{"formula": "Ba3HfZr2Sb6", "sg": "C2/m", "xc": "SevenNet-0 (machine-learned potential)", "bulk modulus [GPa]": 50}
{"formula": "CoNi5In2", "sg": "I4/mmm", "xc": "HISS", "remark": "doubtful: the cell isn't fully relaxed", "bulk modulus [GPa]": 104}
{"formula": "CaAuAs", "sg": "P-6m2", "xc": "PET-OMAD-S (machine-learned potential)", "bulk modulus [GPa]": 66}
{"formula": "Sc5Sb4S", "sg": "I4/m", "xc": "r²SCAN", "bulk modulus [GPa]": 74}
{"formula": "Mg3Pt3Zn2", "sg": "Immm", "xc": "SevenNet-0 (machine-learned potential)", "bulk modulus [GPa]": 118}
{"formula": "LiZrRhPb", "sg": "F-43m", "xc": "optB88-vdW", "bulk modulus [GPa]": 111}
{"formula": "Rn", "sg": "P6_3/mmc", "xc": "rVV10", "bulk modulus [GPa]": 7}
{"formula": "TaW2", "sg": "Fd-3m", "xc": "HSE06", "bulk modulus [GPa]": 279}
{"formula": "AlMo8", "sg": "I4/mmm", "xc": "r²SCAN", "bulk modulus [GPa]": 247}
{"formula": "Pd8Li", "sg": "I4/mmm", "case": "keeping the Pd8Cu lattice", "xc": "PBEsol", "bulk modulus [GPa]": 178}
{"formula": "Ca2Ti2O5", "sg": "P4/mmm", "xc": "HSE06", "bulk modulus [GPa]": 157}
{"formula": "Pd3Ni3GeSi5", "sg": "P4mm", "xc": "r²SCAN", "bulk modulus [GPa]": 166}
{"formula": "AsBi", "sg": "C2/m", "xc": "r²SCAN", "remark": "doubtful: it relaxed to a cell whose proportions differ from the given one's by over 8%", "bulk modulus [GPa]": 27}
{"formula": "BaSrCl4", "sg": "P4/mmm", "xc": "GAM", "bulk modulus [GPa]": 33}
{"formula": "HfZrNbSb", "sg": "I4/mmm", "xc": "PBEsol", "bulk modulus [GPa]": 133}
{"formula": "MgLa2CoC", "sg": "P4/mmm", "xc": "PBEsol", "bulk modulus [GPa]": 81}
{"formula": "FeCu3", "sg": "I4/mmm", "xc": "PBEsol", "bulk modulus [GPa]": 171}
{"formula": "NiCo6Ag", "sg": "P4/mmm", "xc": "PBEsol", "bulk modulus [GPa]": 214}
{"formula": "NaReF6", "sg": "Fm-3m", "xc": "SevenNet-0 (machine-learned potential)", "bulk modulus [GPa]": 26}
{"formula": "Zn2SnSiO6", "sg": "R3", "xc": "rigid-ion Morse (force field)", "bulk modulus [GPa]": 218}
{"formula": "Ca6SnSiO2", "sg": "P4/mmm", "xc": "PBEsol", "bulk modulus [GPa]": 63}
{"formula": "Ti2CoNiGe2", "sg": "Pmc2_1", "xc": "r²SCAN", "bulk modulus [GPa]": 175}
{"formula": "NaAgZn2F6", "sg": "P4/mmm", "xc": "PET-MAD-S 1.6 (machine-learned potential)", "bulk modulus [GPa]": 90}
{"formula": "Hf2N2BrI", "sg": "Pmm2", "xc": "r²SCAN+D3(BJ)", "bulk modulus [GPa]": 45}